First-principles data

Crystal	System	Method	Breaking Ru-C bond distance at the TS [Å]	Magnitude of the imaginary frequency at the transition state in the rigid-slab approximation [cm^-1]	net Bader charge of the adsorbate at the transition state [e]	Zero-point energy contribution to the forward activation barrier [eV]
reaction Ru(C6H6)(chd)* → Ru(C6H6)* + chd* on Ru(0001) precovered with 7.5 O per nm²	1.59 nm² cell, chd: 1,3-cyclohexadiene	rev-vdW-DF2	3.44	41	0.36	-0.08